Calculated properties

r2SCAN meta-GGA gives CuIr3 in C2/m a d_NN(Ir–Cu) of 2.64 Å and a nearest-neighbour Ir–Ir distance of 2.66 Å.

r2SCAN meta-GGA gives Sr13Al6Ge8O in C2/m a d_NN(Sr–O) of 2.42 Å, a d_NN(Al–Ge) of 2.50 Å, a d_NN(Sr–Ge) of 3.24 Å and a d_NN(Sr–Al) of 3.29 Å.

r2SCAN meta-GGA predicts that GaRhSc2 in Fm-3m has a d_NN(Sc–Ga) of 2.84 Å and a d_NN(Sc–Rh) of 2.84 Å.

r2SCAN meta-GGA predicts that MgCa5S6 in C2/m has a d_NN(Mg–S) of 2.71 Å and a d_NN(Ca–S) of 2.80 Å.

r2SCAN+U+rVV10 predicts that MnRb6Cl8 in Fm-3m has a d_NN(Mn–Cl) of 2.60 Å and a d_NN(Rb–Cl) of 3.21 Å.

r2SCAN meta-GGA predicts that NbCo2Cu in P4/mmm has a d_NN(Co–Cu) of 2.54 Å and a d_NN(Nb–Co) of 2.54 Å.

r2SCAN+rVV10 gives HgNaK2Cl5 in Cmc2_1 a d_NN(Na–Cl) of 2.56 Å, a d_NN(Hg–Cl) of 2.57 Å and a d_NN(K–Cl) of 3.02 Å.

r2SCAN meta-GGA gives Ru2VTa3 in P4/mmm a d_NN(Ta–V) of 2.69 Å and a d_NN(Ta–Ru) of 2.71 Å.

r2SCAN meta-GGA predicts that InPtLi2 in F-43m has a d_NN(Li–In) of 2.74 Å and a d_NN(Li–Pt) of 2.74 Å.

r2SCAN meta-GGA predicts that YTa2CrC4 in Cmcm has a d_NN(Cr–C) of 1.83 Å, a d_NN(Ta–C) of 2.09 Å and a d_NN(Y–C) of 2.49 Å.

r2SCAN meta-GGA predicts that Ga16Pt3La4 in P4/mmm has a d_NN(Pt–Ga) of 2.61 Å, a nearest-neighbour Ga–Ga distance of 2.62 Å and a d_NN(La–Ga) of 3.09 Å.

r2SCAN meta-GGA predicts that Zn3RuY4 in P4/mmm has a d_NN(Y–Ru) of 2.97 Å and a d_NN(Y–Zn) of 3.06 Å.

r2SCAN meta-GGA gives Cu2Y2P3 in C2/m a nearest-neighbour P–P distance of 2.25 Å, a d_NN(Cu–P) of 2.32 Å and a d_NN(Y–P) of 2.77 Å.

r2SCAN meta-GGA predicts that Cr3Ir5 in I4/mmm has a d_NN(Cr–Ir) of 2.66 Å and a nearest-neighbour Ir–Ir distance of 2.69 Å.

r2SCAN meta-GGA predicts that PbLi2Cs3F9 in P-3m1 has a d_NN(Li–F) of 1.88 Å, a d_NN(Pb–F) of 2.08 Å and a d_NN(Cs–F) of 3.10 Å.

r2SCAN+rVV10 gives Rb2InBr5 in I4mm a d_NN(In–Br) of 2.51 Å and a d_NN(Rb–Br) of 3.65 Å.